* MgCd$_2$O$_3$ in Cmc2$_1$: r²SCAN electronic part of the relative permittivity (ε$_{el}$) 4.28, ionic dielectric constant ε$_{ion}$ 4.40, refractive index n 2.07, Δn 0.020, normal-incidence reflectivity from ε$_∞$ 0.121, electronic polarizability 10.9 Å³ per formula unit